Calculations on YNi3Zn2 in Cmmm with LAK (remark: doubtful: it includes the strain energy of another functional's geometry) yield a ΔEf of -0.3 eV/atom.